Calculated properties

- NaLiZrSe3 (C2/m), ε_biax = +0.8% in the (001) plane: HSE06 atomic volume 22.7 Å3/atom
- Ca2PtAuP2 (P-6m2), ε_biax = +3% in the (001) plane: optPBE-vdW atomic volume 21.7 Å3/atom